First-principles data

Formula, System, Theory, Remark, "E_pot − E_pot(slab at rest, projectile at ∞) [eV]"
initially clean buckled-dimer Si(100)-p(2×2) with 13.5 F atoms added per nm², "one impact of a neutral 50 eV Ar atom, incident along the normal, on a line that passes 1.99 Å from F 0.9 Å above the top and 1.23 Å from F 0.2 Å below the top, slab at 0 K, at the moment of the greatest force on the projectile", RPBE on r²SCAN geometries, "not checked against measurements; one trajectory, not a mean", 9.72